compound  system  theory  remark  result
unsupported 4-cation-layer Hf0.5Zr0.5O2 (001) slab cleaved from the monoclinic P21/c phase  lateral cell dimensions optimized, areas counted as cut, Hf and Zr on alternating atomic planes, nothing adsorbed  PBEsol on r2SCAN+rVV10 geometries  not checked against measurements; the film left that phase as it relaxed, and what it became depends on the search  slab energy in excess of the bulk crystal divided by the total area of both surfaces 1.014 J m⁻²; excess energy over the monoclinic bulk crystal (space group P21/c) 420.9 meV per cation; size of the vacuum-level shift from one face to the other 0.00 eV
a free-standing (001) film of 4 cation layers cut from polar orthorhombic (Pca21) HfO2  polar axis c, bare, faces named by its polarization as cut  HSE06 on r2SCAN+rVV10 geometries  not checked against measurements; the film left that phase as it relaxed, and what it became depends on the search  slab energy in excess of the bulk crystal divided by the total area of both surfaces 1.433 J m⁻²; excess energy over the monoclinic bulk crystal (space group P21/c) 658.4 meV per cation; electron potential energy in vacuum outside the positive polar surface minus that outside the negative one 0.00 eV
a free-standing (111) film of 5 cation layers cut from polar orthorhombic (Pca21) ZrO2  polar axis c, bare  LDA on r2SCAN+rVV10 geometries  not checked against measurements; includes the effect of the field from its faces' net charge  slab energy in excess of the bulk crystal divided by the total area of both surfaces 1.534 J m⁻²; excess energy over the monoclinic bulk crystal (space group P21/c) 478.2 meV per cation